Calculated properties

F diffusion along the Σ13 (510)[001] symmetric tilt grain boundary in bcc W | DFT (PBEsol) (remark: the same calculation in r2SCAN missed its lab check) | ΔE for moving the solute from its most stable bulk W site to the segregation site (negative = downhill): -3.45 eV